DFT results

| crystal | system | theory | remark | oxygen K-edge absorption threshold shift ΔE relative to the same atom in the absence of the defect [eV] | ΔE_centroid (O K-edge XAS, relative to the same atom without the defect) [eV] |
|---|---|---|---|---|---|
| amorphous InGaZnO_x (In/Ga/Zn molar ratio 10/1/1) | O atom (neighbours In at 2.16 Å (which has 5 O), In at 2.18 Å (5 O), Zn at 2.22 Å (5 O), In at 2.29 Å (6 O); 2.15 Å from the defect) at an O vacancy (charge +2; the missing O was bonded to 2 In and 1 Zn; nearest metals Zn at 1.7 Å, In at 2.5 Å, In at 2.6 Å, In at 3.4 Å and In at 3.5 Å) | r2SCAN with half a core hole | such values missed their lab check; a learned potential made the glass | -0.05 | -0.09 |
| amorphous oxide of Ga and Zn in the atomic ratio 5:1 | O atom (neighbours Ga at 1.81 Å (which has 4 O), Ga at 1.82 Å (4 O), Zn at 2.07 Å (4 O); 3.41 Å from the defect) at an O vacancy (charge 0; the missing O was bonded to 2 Ga and 1 Zn; nearest metals Ga at 1.2 Å, Ga at 1.6 Å, Zn at 2.5 Å, Ga at 3.1 Å and Ga at 3.3 Å) | r2SCAN with half a core hole | such values missed their lab check; a learned potential made the glass | -0.35 | 0.14 |
| amorphous InGaZnO_x (In/Ga/Zn molar ratio 3/2/1) | O atom (of a hydroxyl; neighbours Ga at 2.04 Å (which has 5 O), In at 2.22 Å (6 O), In at 2.41 Å (6 O); H at 0.972 Å; 0.97 Å from the defect) at interstitial H (charge +1; as a hydroxyl; nearest metals Ga at 2.5 Å, In at 2.6 Å, In at 2.8 Å, In at 3.1 Å and In at 3.3 Å) | r2SCAN with half a core hole | such values missed their lab check; a learned potential made the glass | 2.41 | 1.26 |
| underdense amorphous InGaZnO₄ of density 5.53 g/cm³ | O atom (neighbours Ga at 1.82 Å (which has 4 O), In at 2.04 Å (5 O), In at 2.26 Å (4 O); 3.21 Å from the defect) at an O vacancy (charge 0; the missing O was bonded to 2 In and 1 Ga; nearest metals In at 1.9 Å, In at 2.0 Å, Ga at 2.9 Å, Zn at 3.9 Å and Zn at 4.0 Å) | r2SCAN with half a core hole | such values missed their lab check; a learned potential made the glass | -0.26 | -0.09 |
| amorphous InGaZnO_x (In/Ga/Zn molar ratio 1/1/4) | O atom (neighbours Zn at 1.96 Å (which has 4 O), Zn at 2.04 Å (4 O), Zn at 2.05 Å (4 O), In at 2.14 Å (5 O); 2.43 Å from the defect) at an O vacancy (charge +2; the missing O was bonded to 1 In and 3 Zn; nearest metals Zn at 1.8 Å, Zn at 2.0 Å, Zn at 2.2 Å, In at 2.4 Å and Ga at 3.5 Å) | LAK with a full core hole on r2SCAN geometries | such values missed their lab check; a learned potential made the glass | -0.30 | -0.01 |
| amorphous InGaZnO_x (In/Ga/Zn molar ratio 1/4/1) | O atom (neighbours Ga at 1.93 Å (which has 4 O), Ga at 1.94 Å (4 O), In at 2.33 Å (5 O), In at 2.41 Å (5 O); 2.8 Å from the defect) at an O vacancy (charge +2; the missing O was bonded to 3 Ga; nearest metals Ga at 1.7 Å, Ga at 2.3 Å, Ga at 2.3 Å, Ga at 3.4 Å and Ga at 3.6 Å) | r2SCAN with a full core hole | such values missed their lab check; a learned potential made the glass | -0.40 | -0.44 |
| amorphous InGaZnO_x (In/Ga/Zn molar ratio 2/3/1) | O atom (neighbours Ga at 1.82 Å (which has 5 O), Ga at 1.86 Å (5 O), In at 2.07 Å (5 O); 3.01 Å from the defect) at an O vacancy (charge 0; the missing O was bonded to 1 In and 2 Ga; nearest metals Ga at 1.6 Å, Ga at 1.6 Å, In at 2.3 Å, Ga at 3.5 Å and Ga at 3.8 Å) | LAK with a full core hole on r2SCAN geometries | such values missed their lab check; a learned potential made the glass | -0.80 | -0.05 |
| amorphous oxide of Ga and Zn in the atomic ratio 2:1 | O atom (neighbours Ga at 1.87 Å (which has 4 O), Ga at 1.87 Å (4 O), Ga at 2.07 Å (3 O); 3.14 Å from the defect) at an O vacancy (charge 0; the missing O was bonded to 3 Ga; nearest metals Ga at 1.4 Å, Ga at 1.5 Å, Ga at 2.8 Å, Ga at 3.4 Å and Ga at 3.6 Å) | LAK with a full core hole on r2SCAN geometries | such values missed their lab check; a learned potential made the glass; includes a lasting rearrangement of the glass | -0.72 | -0.04 |